Simulation summary

The reaction O-H* + HfI4 → O-HfI3* + HI at a full inhibitor layer of aniline (bound by aniline + OH* → C6H6N* + H2O; 4.2 per nm²) on amorphous HfO2 with 6.7×10¹⁴ OH/cm² (1.19 nm² supercell) was studied in r2SCAN+rVV10 (remark: one patch of a glass that a learned potential made), where its reacting H-I distance at the transition state equals 1.72 Å, its reacting Hf-O distance at the transition state (shorter of two) equals 2.11 Å, its reacting Hf-O distance at the transition state (longer of two) equals 2.17 Å, its reacting O-H distance at the transition state equals 1.55 Å and its reacting Hf-I distance at the transition state equals 2.96 Å.